First-principles data

At the r2SCAN level, Cu2HgO4 (space group I41/a) shows a centroid of the Cu-projected phonon DOS of 278 cm⁻¹, a centroid of the Hg-projected phonon DOS of 87 cm⁻¹ and a centroid of the O-projected phonon DOS of 441 cm⁻¹.
At the r2SCAN level, Ti5P3 (space group No. 193) shows a centroid of the Ti-projected phonon DOS of 232 cm⁻¹ and a centroid of the P-projected phonon DOS of 308 cm⁻¹.
At the r²SCAN+rVV10 level, ZnC2O4N4H6 (space group No. 7) shows a centroid of the Zn-projected phonon DOS of 173 cm⁻¹, a centroid of the C-projected phonon DOS of 1007 cm⁻¹, a centroid of the O-projected phonon DOS of 506 cm⁻¹, a centroid of the N-projected phonon DOS of 706 cm⁻¹ and a centroid of the H-projected phonon DOS of 1791 cm⁻¹.
According to r2SCAN, BaCa2Zr2O7 (space group No. 44) has a centroid of the Ba-projected phonon DOS of 80 cm⁻¹, a centroid of the Ca-projected phonon DOS of 263 cm⁻¹, a centroid of the Zr-projected phonon DOS of 211 cm⁻¹ and a centroid of the O-projected phonon DOS of 376 cm⁻¹.
At the r²SCAN+U level, Bi3CoO7 (space group Ama2) shows a centroid of the Bi-projected phonon DOS of 117 cm⁻¹, a centroid of the Co-projected phonon DOS of 297 cm⁻¹ and a centroid of the O-projected phonon DOS of 388 cm⁻¹.
According to r²SCAN+rVV10, In2SnTe (space group I-42d) has a centroid of the phonon DOS of 107 cm⁻¹, a Debye characteristic temperature from the first moment of the phonon spectrum of 206 K, a maximum phonon gap of 11 cm⁻¹, a vibrational zero-point energy of 20.0 meV/atom and a c_v at 298 K of 0.204 kJ/(kg K).
According to r2SCAN, AlNbO4 (space group No. 12) has a centroid of the Al-projected phonon DOS of 395 cm⁻¹, a centroid of the Nb-projected phonon DOS of 279 cm⁻¹ and a centroid of the O-projected phonon DOS of 477 cm⁻¹.
At the r²SCAN+U level, Co2FeF6 (space group No. 136) shows a centroid of the Co-projected phonon DOS of 220 cm⁻¹, a centroid of the Fe-projected phonon DOS of 219 cm⁻¹ and a centroid of the F-projected phonon DOS of 289 cm⁻¹.
At the r2SCAN level, Cu2CdSnSe2S2 (space group No. 5) shows a centroid of the Cu-projected phonon DOS of 110 cm⁻¹, a centroid of the Cd-projected phonon DOS of 97 cm⁻¹, a centroid of the Sn-projected phonon DOS of 139 cm⁻¹, a centroid of the Se-projected phonon DOS of 151 cm⁻¹ and a centroid of the S-projected phonon DOS of 257 cm⁻¹.
According to r²SCAN+U+rVV10, Co(NO3)2·2H2O (space group No. 14) has a centroid of the Co-projected phonon DOS of 201 cm⁻¹, a centroid of the N-projected phonon DOS of 938 cm⁻¹, a centroid of the H-projected phonon DOS of 1683 cm⁻¹ and a centroid of the O-projected phonon DOS of 478 cm⁻¹.
At the r2SCAN level, BaRh(PO4)2 (space group C2/m) shows a centroid of the phonon DOS of 463 cm⁻¹, a Debye characteristic temperature from the first moment of the phonon spectrum of 889 K, a maximum phonon gap of 196 cm⁻¹, a vibrational zero-point energy of 86.2 meV/atom and a c_v at 298 K of 0.466 kJ/(kg K).
At the r2SCAN level, Ag2MnGeS4 (space group No. 82) shows a centroid of the Ag-projected phonon DOS of 66 cm⁻¹, a centroid of the Mn-projected phonon DOS of 159 cm⁻¹, a centroid of the Ge-projected phonon DOS of 204 cm⁻¹ and a centroid of the S-projected phonon DOS of 251 cm⁻¹.
At the r2SCAN level, CaMg2Ti2O7 (space group No. 36) shows a centroid of the Ca-projected phonon DOS of 228 cm⁻¹, a centroid of the Mg-projected phonon DOS of 304 cm⁻¹, a centroid of the Ti-projected phonon DOS of 306 cm⁻¹ and a centroid of the O-projected phonon DOS of 430 cm⁻¹.
At the r2SCAN level, CuIn2AsS2 (space group No. 119) shows a centroid of the Cu-projected phonon DOS of 97 cm⁻¹, a centroid of the In-projected phonon DOS of 121 cm⁻¹, a centroid of the As-projected phonon DOS of 178 cm⁻¹ and a centroid of the S-projected phonon DOS of 246 cm⁻¹.
At the r2SCAN level, CeFeGe3 (space group No. 107) shows a centroid of the Ce-projected phonon DOS of 102 cm⁻¹, a centroid of the Fe-projected phonon DOS of 243 cm⁻¹ and a centroid of the Ge-projected phonon DOS of 151 cm⁻¹.
According to r²SCAN+rVV10, tsumoite (BiTe) has a centroid of the Bi-projected phonon DOS of 70 cm⁻¹ and a centroid of the Te-projected phonon DOS of 90 cm⁻¹.
According to r²SCAN+rVV10, kermesite (Sb2OS2) (space group No. 2) has a centroid of the Sb-projected phonon DOS of 127 cm⁻¹, a centroid of the O-projected phonon DOS of 414 cm⁻¹ and a centroid of the S-projected phonon DOS of 221 cm⁻¹.
According to r2SCAN, CuV(PO4)2 (space group P21/m) has a centroid of the Cu-projected phonon DOS of 192 cm⁻¹, a centroid of the V-projected phonon DOS of 325 cm⁻¹, a centroid of the P-projected phonon DOS of 621 cm⁻¹ and a centroid of the O-projected phonon DOS of 520 cm⁻¹.
At the r2SCAN level, Sr2P7Br (space group P213) shows a centroid of the Sr-projected phonon DOS of 90 cm⁻¹, a centroid of the P-projected phonon DOS of 286 cm⁻¹ and a centroid of the Br-projected phonon DOS of 70 cm⁻¹.
According to r2SCAN, K6MgO4 (space group No. 186) has a centroid of the K-projected phonon DOS of 138 cm⁻¹, a centroid of the Mg-projected phonon DOS of 343 cm⁻¹ and a centroid of the O-projected phonon DOS of 287 cm⁻¹.
According to r2SCAN, Y3SbO3 (space group No. 12) has a centroid of the Y-projected phonon DOS of 168 cm⁻¹, a centroid of the Sb-projected phonon DOS of 108 cm⁻¹ and a centroid of the O-projected phonon DOS of 380 cm⁻¹.
According to r2SCAN, Sr2YCu2GaO7 (space group No. 46) has a centroid of the Sr-projected phonon DOS of 135 cm⁻¹, a centroid of the Y-projected phonon DOS of 172 cm⁻¹, a centroid of the Cu-projected phonon DOS of 226 cm⁻¹, a centroid of the Ga-projected phonon DOS of 246 cm⁻¹ and a centroid of the O-projected phonon DOS of 389 cm⁻¹.
According to r²SCAN+rVV10, In2GeTe (space group No. 122) has a centroid of the In-projected phonon DOS of 108 cm⁻¹, a centroid of the Ge-projected phonon DOS of 173 cm⁻¹ and a centroid of the Te-projected phonon DOS of 101 cm⁻¹.
At the r2SCAN level, α-Pb3V2O8 (space group No. 5) shows a centroid of the Pb-projected phonon DOS of 67 cm⁻¹, a centroid of the V-projected phonon DOS of 408 cm⁻¹ and a centroid of the O-projected phonon DOS of 386 cm⁻¹.